{"compound": "In3ScO6", "space_group": "R-3", "system": "R-3 order with 50% unlike pairs", "method": "PW91", "remark": "doubtful: it includes the strain energy of another functional's geometry", "energy relative to the R3 order [meV/atom]": 1.328}
{"compound": "GaInSc2O6", "space_group": "R-3, #148", "system": "R-3 ordered phase, 0% dissimilar pairs", "method": "MACE-MPA-0 (machine-learned potential)", "energy relative to the R3 order [meV/atom]": 4.909}
{"compound": "AlGa3O6", "space_group": "R-3, #148", "method": "DFT (PBE)", "energy relative to the R3 order [meV/atom]": 2.676}
{"compound": "Ga3InO6", "space_group": "R-3, #148", "system": "R-3 ordered phase, 50% dissimilar pairs", "method": "GFN1-xTB (tight binding)", "energy relative to the R3 order [meV/atom]": 6.571}
{"compound": "Na2NbSbO6", "space_group": "R-3", "system": "R-3 order with 0% unlike pairs", "method": "MACE-MPA-0 (machine-learned potential)", "energy relative to the R3 order [meV/atom]": -35.32}
{"compound": "Al3GaO6", "space_group": "R-3, #148", "system": "R-3 ordered phase, 50% dissimilar pairs", "method": "DFT-LDA", "remark": "doubtful: it includes the strain energy of another functional's geometry", "energy relative to the R3 order [meV/atom]": 3.794}
{"compound": "GaSc3O6", "space_group": "R-3, #148", "method": "SevenNet-0 (machine-learned potential)", "energy relative to the R3 order [meV/atom]": -7.211}
{"compound": "Nb2LiKO6", "space_group": "R3m, #160", "system": "R3m ordered phase, 40% dissimilar pairs", "method": "DFT (r2SCAN)", "energy relative to the R3 order [meV/atom]": 333.4}
{"compound": "GaIn3O6", "space_group": "R-3, #148", "system": "R-3 ordered phase, 12% dissimilar pairs", "method": "DFT (r2SCAN)", "remark": "doubtful: it includes the strain energy of another functional's geometry", "energy relative to the R3 order [meV/atom]": 9.046}
{"compound": "TlInV2O6", "space_group": "R-3", "system": "R-3 order with 100% unlike pairs", "method": "optB86b-vdW", "remark": "doubtful: it includes the strain energy of another functional's geometry", "energy relative to the R3 order [meV/atom]": 9.706}
{"compound": "Ga2InBiO6", "space_group": "R-3, #148", "system": "R-3 ordered phase, 100% dissimilar pairs", "method": "DFT-LDA", "remark": "doubtful: it includes the strain energy of another functional's geometry", "energy relative to the R3 order [meV/atom]": 7.917}
{"compound": "AlGa2ScO6", "space_group": "R-3, #148", "system": "R-3 ordered phase, 0% dissimilar pairs", "method": "DFT (PBEsol)", "remark": "doubtful: it includes the strain energy of another functional's geometry", "energy relative to the R3 order [meV/atom]": 5.385}
{"compound": "CdP2SnS6", "space_group": "R-3, #148", "system": "R-3 ordered phase, 0% dissimilar pairs", "method": "rev-vdW-DF2", "energy relative to the R3 order [meV/atom]": 6.053}
{"compound": "ScAl3O6", "space_group": "R32", "system": "R32 order with 50% unlike pairs", "method": "DFT (PBE)", "remark": "doubtful: it includes the strain energy of another functional's geometry", "energy relative to the R3 order [meV/atom]": 32.34}
{"compound": "TiMg2SiO6", "space_group": "R-3, #148", "system": "R-3 ordered phase, 100% dissimilar pairs", "method": "hybrid DFT (HSE06)", "remark": "doubtful: it includes the strain energy of another functional's geometry", "energy relative to the R3 order [meV/atom]": 9.057}
{"compound": "Al2GaInO6", "space_group": "R32, #155", "system": "R32 ordered phase, 0% dissimilar pairs", "method": "PBEsol+D3(BJ)", "remark": "doubtful: it includes the strain energy of another functional's geometry", "energy relative to the R3 order [meV/atom]": 2.999}
{"compound": "Li2NbTaO6", "space_group": "R-3", "system": "R-3 order with 0% unlike pairs", "method": "LAK", "remark": "doubtful: it includes the strain energy of another functional's geometry", "energy relative to the R3 order [meV/atom]": -2.077}